Calculated properties

When Al4Co3 (space group R-3m) is calculated with r²SCAN, with independent particles, the k_film(365 nm) is 1.59 and the film refractive index at 365 nm is 2.38. We ran r²SCAN+U with the gap of HSE06, with independent particles on W4Gd2O15 (space group P2_1/c) and found that its k_film(365 nm) is 0.00 and its film refractive index at 365 nm is 2.01.